formula; space group; system; functional; S-wave velocity of the polycrystalline material [km s⁻¹]; Θ_D (elastic) [K]
Cu2CdSnSeTe3; Ama2; -; MACE-MPA-0 (machine-learned potential); 1.624; 175.1
CaCuBi; F-43m; -; GGA-PBEsol; 2.167; 249.1
Mg4CoCu3; P4/mmm; -; r²SCAN; 3.076; 412.1
MgAu2CoC; P4/mmm; on the lattice of MgRh2CoC; r²SCAN; 2.220; 323.4